Calculated properties

Crystal & Method & Length of the Se-O bond to the dissociating ligand before dissociation [Å] & Σ(Wiberg-Mayer bond orders) to the leaving ligand & k_rel (relaxed force constant) of the bond undergoing dissociation [N/m] & q_Bader(leaving ligand) in the reactant [e] & Bond snapping energy (electronic, unrelaxed fragments) [kJ mol⁻¹] \\
\hline
the gas-phase reaction SeMe(OMe) → SeMe + OMe & PBE0-D3(BJ) & 1.797 & 0.87 & 343 & -0.49 & 239 \\